Simulation summary

formula	space group	functional	result
InRh$_{5}$V$_{4}$	P4/mmm	r2SCAN meta-GGA	3d-projected local density of states at the Fermi level per eV per vanadium atom 1.07; 4d-projected local density of states at the Fermi level per eV per rhodium atom 0.37; 5s-projected local density of states at the Fermi level per eV per indium atom 0.027; 5p-projected local density of states at the Fermi level per eV per indium atom 0.12
Ga$_{4}$Mg$_{8}$Sr	I4/mmm	r2SCAN meta-GGA	4d-projected local density of states at the Fermi level per eV per strontium atom 0.53; 4s-projected local density of states at the Fermi level per eV per gallium atom 0.092; 4p-projected local density of states at the Fermi level per eV per gallium atom 0.39
Al$_{2}$La$_{2}$Se	R-3m	r2SCAN+rVV10	5d-projected local density of states at the Fermi level per eV per lanthanum atom 0.64; 4f-projected local density of states at the Fermi level per eV per lanthanum atom 0.11; 3p-projected local density of states at the Fermi level per eV per aluminum atom 0.23; 4p-projected local density of states at the Fermi level per eV per selenium atom 0.14
AlZnAuCu$_{2}$	P2$_{1}$/m	r2SCAN meta-GGA	3d-projected local density of states at the Fermi level per eV per copper atom 0.10; 5d-projected local density of states at the Fermi level per eV per gold atom 0.074; 3d-projected local density of states at the Fermi level per eV per zinc atom 0.008; 3p-projected local density of states at the Fermi level per eV per aluminum atom 0.45